{"compound": "NaSc2Mg2B6", "space_group": "P-6m2", "method": "DFT-r2SCAN", "density [g/cm³]": 2.70, "energy above competing phases [meV/atom]": 33, "cohesive energy [eV/atom]": 5.03, "states at Fermi level [per eV per atom]": 0.27}
{"compound": "Sr3Be5ZnAs6", "space_group": "P31m", "method": "r2SCANh", "volume [Å³ per atom]": 19.6}
{"compound": "Nd2Ge2O7", "space_group": "Fd-3m", "system": "F on O's site", "method": "a hydrogen-like model (on r2SCAN+rVV10's band mass)", "remark": "a hydrogen-like estimate; 4f levels left out", "F's donor level below the conduction-band bottom, by HSE06 [eV]": 0.01, "defect's deepest level by HSE06, from the nearer band edge [eV]": 0.01}
{"compound": "Ga2 In1 N3", "space_group": "Cmc21", "method": "DFT-HSE06", "volume [Å³ per atom]": 12.6}
{"compound": "Ca1 H2 O4 Sr1(11-1) surface", "space_group": "C2/m", "method": "DFT-r2SCAN", "surface energy [J/m²]": 0.50}
{"compound": "Co5 Ir2", "space_group": "C2/m", "method": "DFT-r2SCAN", "volume [Å³ per atom]": 12.2}
{"compound": "B6 N20 Sr21", "space_group": "P2", "method": "DFT-r2SCAN", "shear modulus [GPa]": 18, "Young's modulus [GPa]": 48}
{"compound": "Ni1 O14 Re2 Te1 Zn2", "space_group": "P-31c", "method": "r2SCAN+rVV10", "volume [Å³ per atom]": 12.5}
{"compound": "Cu3 O4 Rb2", "space_group": "I4/mmm", "method": "r2SCAN+U+rVV10", "computed band gap [eV]": 0.00}
{"compound": "Pr12AlGe8Si3", "space_group": "Amm2", "method": "DFT-r2SCAN", "shear modulus [GPa]": 47, "Young's modulus [GPa]": 116}
{"compound": "K2 S3 Sb1 Se2 V1", "space_group": "P21/m", "method": "r2SCAN+rVV10", "density [g/cm³]": 3.22, "energy above competing phases [meV/atom]": 45, "cohesive energy [eV/atom]": 3.67}
{"compound": "Cs2 O10 Ti3 Y2", "space_group": "C2/c", "method": "r2SCAN+U+rVV10", "bulk modulus [GPa]": 78}
{"compound": "Al1 Bi1 O3", "space_group": "Pcca", "method": "DFT-HSE06", "energy of formation [eV per atom]": -2.10}
{"compound": "Br4 Rb2 Si1(100) surface", "space_group": "P21/m", "method": "DFT-r2SCAN", "surface energy [J/m²]": 0.10}
{"compound": "Hf1 In30 Mn1 O48", "space_group": "R-3", "method": "DFT-r2SCAN", "density [g/cm³]": 7.06, "energy above competing phases [meV/atom]": 13, "cohesive energy [eV/atom]": 4.64, "states at Fermi level [per eV per atom]": 0.07}
{"compound": "Al1 Sc9", "space_group": "Amm2", "method": "DFT-r2SCAN", "bulk modulus [GPa]": 58}